Computed values

rhombohedral Ca4NiO6 (calcium nickel oxide) in R-3c, conduction-band electrons / r2SCAN+U with spin–orbit coupling / S (600 K, doping 1e+18 cm⁻³): -793 μV/K / S (600 K, doping 1e+19 cm⁻³): -595 μV/K / S (600 K, doping 1e+20 cm⁻³): -398 μV/K / S (600 K, doping 1e+21 cm⁻³): -206 μV/K